Calculated properties

With AM05, we obtain for TiWMoRuO8 (Pm, #6) (on the lattice of HfMoWTiO8) a density of states N(E) averaged over approximately E_F ± 0.4 eV of 0.471 states/eV per atom. Calculations on WTaS2Se2 (P3m1, #156) (+1% biaxial strain in the (0001) plane) with LDA yield a density of states N(E) averaged over approximately E_F ± 0.4 eV of 0.348 states/eV per atom.